Calculated properties

Al3CuY4 (space group #123) / r²SCAN / cell volume per atom: 22.8 Å3/atom